Calculated properties

Calculations on InMgSr [P4/nmm, tetragonal] with r2SCAN yield a Sr 4d PDOS at E<sub>F</sub> (states/eV/Sr atom) of 0.48, an In 5s PDOS at E<sub>F</sub> (states/eV/In atom) of 0.023 and an In 5p PDOS at E<sub>F</sub> (states/eV/In atom) of 1.03.
With r2SCAN, we obtain for AlGe<sub>3</sub>W<sub>2</sub> [P4mm, tetragonal] a W 5d PDOS at E<sub>F</sub> (states/eV/W atom) of 0.83, an Al 3p PDOS at E<sub>F</sub> (states/eV/Al atom) of 0.078, a Ge 4s PDOS at E<sub>F</sub> (states/eV/Ge atom) of 0.010 and a Ge 4p PDOS at E<sub>F</sub> (states/eV/Ge atom) of 0.062.
Calculations on CuMn<sub>2</sub>Zr<sub>3</sub> [P4/mmm, tetragonal] with r2SCAN yield a Zr 4d PDOS at E<sub>F</sub> (states/eV/Zr atom) of 0.85, a Mn 3d PDOS at E<sub>F</sub> (states/eV/Mn atom) of 0.49 and a Cu 3d PDOS at E<sub>F</sub> (states/eV/Cu atom) of 0.13.
Calculations on BiLa<sub>3</sub>Rh<sub>8</sub> [R3m, rhombohedral] with r2SCAN yield a La 5d PDOS at E<sub>F</sub> (states/eV/La atom) of 0.23, a La 4f PDOS at E<sub>F</sub> (states/eV/La atom) of 0.056, a Rh 4d PDOS at E<sub>F</sub> (states/eV/Rh atom) of 0.60, a Bi 6s PDOS at E<sub>F</sub> (states/eV/Bi atom) of 0.025 and a Bi 6p PDOS at E<sub>F</sub> (states/eV/Bi atom) of 0.30.